Li₂Fe₄S₇ (space group P1, #1), compare: mixture by PBE against the same mixture -> PBE energy relative to the mixture of competing phases 113 meV atom⁻¹
V₃C₂ (space group R-3m, #166) by DFT (r2SCAN) -> density 5.84 g/cm³, energy relative to competing phases 21 meV atom⁻¹, cohesive energy per atom 6.45 eV per atom, density of states at the Fermi energy 0.47 per eV per atom